Computed values

Q: What does r2SCAN+rVV10 give for a surface Ni atom (bonded to 6 Al and 4 Ni, and to Si of the adsorbate; 0.1 Å below the adsorbate-free surface's top heavy atom; one of 2 alike) beside intact adsorbed SiF2 on clean (110)-oriented NiAl surface (at a coverage of 1.08/nm²)?
A: The min. Ni-Al bond distance is 2.44 Å, the longest Ni–Al bond is 2.52 Å, the shortest Ni–Ni bond length is 2.68 Å, the longest Ni–Ni bond is 2.95 Å and the substrate–adsorbate bond distance d(Ni–Si) is 2.24 Å.